Simulation summary

1. In2NbHf5 (space group C2/m, No. 12): HSE06 density of states within about 0.4 eV of the Fermi level 0.596 states/eV per atom
2. D019 WIr3 (space group P63/mmc), Co substituting for W, 1 in 6: HSE06 substitution energy 0.9 eV
3. Mo2AsS2 (space group P21/m): PET-OMAD-S (machine-learned potential) (remark: without LO-TO splitting) highest zone-center phonon frequency 435 cm⁻¹
4. pyrite-type SiN2, Cd dopant on a Si site, 12.5% Cd doping: PBEsol lattice constant a 4.533 Å, mean distance from the doped site to its 6 nearest neighbours 2.123 Å, change in volume per atom 6.342 %
5. trirutile Ta2ZnO6, Na dopant on a Ta site, 1 out of 8: PBEsol net spin moment of the cell 3.943 μB, largest spin moment on one atom 0.796 μB
6. Ba2AuSb, (110) film, about 12 Å thick (on the ordered crystal's own axes): sX-LDA electron affinity 2.7 eV
7. W3TaSe5Te3 (space group Pm, No. 6), neutral missing Te atom (next to 3 W), supercell size: 24 atoms: r²SCAN+rVV10 mean outward shift of the defect site's first shell of neighbours -0.099 Å, largest shift of a host atom 0.121 Å
8. Ti3TaGa2C2 (space group P3m1), (11-20) surface, 7.6 Å film: HSE06 work function 3.2 eV
9. RhLaGe (space group P63/mmc, No. 194), (11-20) face, thickness t = 6.4 Å: r²SCAN+SOC work function 3.4 eV
10. InAu4Cu4 (space group Cm, No. 8): PET-MAD-S 1.6 (machine-learned potential) (remark: doubtful: the cell and its end members may not have kept one structure) energy of mixing from Au8In and Cu8In in the C2/m structure -14.48 meV/atom
11. YLa2Mg5 (space group I4/mmm, No. 139), (110) face, thickness t = 12.9 Å: MS-PBEl (remark: doubtful: it includes the strain energy of another functional's geometry) surface energy 0.8 J/m²
12. Co3Ru (space group P-3m1, No. 164), (10-10) face, thickness t = 4.4 Å: PBEsol surface energy 2.7 J/m²
13. LiTcF6 (space group Fm-3m), neutral Tc-on-Li antisite, 32-atom cell: r²SCAN+D3(BJ)-ATM (remark: doubtful: the average over energy may be far from the value at the Fermi level itself, and can even change the other way) density of states within about 0.4 eV of the Fermi level 0.876 states/eV per atom
14. Ni2PtCo3FeMn (space group P2/m, No. 10): HSE06 volume 13 Å³ per atom
15. Sc2PBi (space group P63/mmc, No. 194), (11-20) face, thickness t = 9.4 Å: r2SCAN surface energy 1.2 J/m²
16. AuNi2PtSc4 (space group R-3m, No. 166), (11-20) face, thickness t = 6.8 Å: r2SCAN mean distance to the nearest neighbour 2.683 Å, distance between the film's outermost nuclei 4.681 Å, shortest distance between two atoms 2.532 Å
17. AlB2As3 (space group I-4m2, No. 119), Ge dopant on an Al site, 1 out of 9: r2SCAN substitution energy 1.9 eV
18. Al7Ga2W2, slab cut parallel to the (010) plane, roughly 12 angstroms thick, using the ordered phase's crystallographic axes, outermost gallium atoms replaced by lead: BEEF-vdW work function 4.1 eV
19. VHf2C3 (space group P-3m1, No. 164), Ge dopant on a C site (next to 3 Hf and 3 V), 1 out of 12: r2SCAN (remark: doubtful) substitution energy 2.4 eV
20. ordered Hf0.2Zr0.8C (space group I4/mmm, No. 139): PBEsol volume 13 Å³ per atom
21. Zr2N2O (space group I4/mmm, No. 139), (101) face, thickness t = 7.5 Å: PBEsol electron affinity 2.8 eV
22. SnZrS2Se2 (space group C2/m, No. 12), atomically thin sheet, thickness of 3 layers: rVV10 work function 6.3 eV
23. Mg2ZnGa9 (space group P4/mmm), Al substituting for Ga (site 3 of 4), 1 in 18: r²SCAN+D3(BJ)-ATM density of states within about 0.4 eV of the Fermi level 0.318 states/eV per atom
24. GaIn3Sc2N6 (space group C2/m, No. 12), neutral missing In atom (site 2 of 2), supercell size: 36 atoms: DD-PBE0 net spin moment of the cell 3 μB, largest spin moment on one atom 0.328 μB